Benchmark for 6H-RbMnCl3

Density: calculated: r2SCAN+U+rVV10 3.16 g/cm³; r2SCAN+rVV10 3.24 g/cm³; r2SCAN+U 3.08 g/cm³ | measured: 3.107 g/cm³ (hexagonal, hexagonal BaTiO3 type, X-ray density); 3.1 g/cm³ (hexagonal, hexagonal BaTiO3 type, immersion); 3.09 g/cm³ (hexagonal, hexagonal BaTiO3 type, pycnometry)
Curie-Weiss temperature: calculated: r2SCAN+U+rVV10 -159 K | measured: -204 K (hexagonal, hexagonal BaTiO3 type, Curie-Weiss fit above 140 K, magnetic susceptibility); -210 K
Néel temperature: calculated: r2SCAN+U+rVV10 86 K | measured: 92 K; 94 K (approximate)